Simulation summary

compound & case & method & remark & mean bond length ⟨d(Ga–host)⟩ in the adatom configuration [Å] \\
\hline
clean Si(001)-(2×1) under +3.0% biaxial strain & reaction Ga (adatom) + Si (top layer) → Ga (top layer) + Si (adatom) (incorporation of an adatom), A = 2.51 nm² per surface cell & r2SCAN+rVV10 & a bare dimer is flat rather than buckled in some state; includes a rearrangement of the surface; on this stretched face a flat dimer may be lower & 2.61 \\